Computed values

HfCoNiSi2 (I-4m2), biaxial ε∥ = -1.2%, (001) plane / PBEsol / average volume per atom 13 Å^3/atom
PbMgS2 (P-6m2), lattice parameters set to PbCdS2 values / r²SCAN+rVV10 / mean density of states in a window of roughly ±0.2 eV centred on EF 0.210 states/eV per atom
LaYO3 (P3m1), +1.5% uniaxial strain along [0001] / LDA / average volume per atom 14 Å^3/atom
NaTlO (P6_3mc), biaxial ε∥ = +1%, (0001) plane / PBEsol / harmonic average of the effective mass of holes over crystal directions 1.590 m0 / energy relative to the unstrained structure 0.866 meV per atom / average in-plane stress (tensile positive) 0.866 GPa